Calculated properties

According to DFT (r2SCAN), ThNi2Si2 (I4/mmm) has a B0 of 160 GPa.